Computed values

tetragonal Ca$_{2}$MgRh$_{4}$Ga$_{3}$ (space group P-4m2) by r2SCAN → bulk modulus K 105 GPa
Zr6FeCu (space group I4/mmm) by r2SCAN → bulk modulus K 106 GPa
monoclinic As$_{5}$Te$_{7}$I (space group Cm) by r2SCAN+rVV10 → bulk modulus K 22 GPa
orthorhombic Ba$_{5}$SnBi$_{2}$ (space group Pnma) by r2SCAN+rVV10 → bulk modulus K 23 GPa
rhombohedral La$_{3}$YO$_{6}$ (space group R-3) by r2SCAN → bulk modulus K 125 GPa
monoclinic Sc$_{2}$AuSn (space group P2$_{1}$/m) by r2SCAN → bulk modulus K 87 GPa
rhombohedral Ni$_{3}$Cr$_{2}$Sb(PO$_{4}$)$_{6}$ (space group R3) by r2SCAN+U → bulk modulus K 140 GPa
hexagonal NdPdTl (space group P-62m) by r2SCAN → bulk modulus K 86 GPa
orthorhombic KBaMnO$_{4}$ (space group Pnma) by r2SCAN+U → bulk modulus K 54 GPa
monoclinic Ag$_{3}$GeSe$_{2}$S$_{2}$ (space group C2) by r2SCAN → bulk modulus K 57 GPa
rhombohedral Lu$_{2}$Zn$_{17}$ (space group R-3m) by r2SCAN → bulk modulus K 98 GPa
monoclinic Rb$_{2}$K$_{2}$IrO$_{4}$ (space group C2/m) by r2SCAN → bulk modulus K 30 GPa
tetragonal Sr$_{2}$Pt$_{4}$ZnAl$_{3}$ (space group P-4m2) by r2SCAN → bulk modulus K 104 GPa
AuIn5S8 (space group F-43m) by r2SCAN → bulk modulus K 77 GPa
rhombohedral YAu$_{3}$Al$_{7}$ (space group R-3c) by r2SCAN → bulk modulus K 113 GPa
triclinic C$_{24}$H$_{26}$N$_{2}$O$_{14}$Zn$_{2}$ (space group P-1) by r2SCAN+rVV10 → bulk modulus K 26 GPa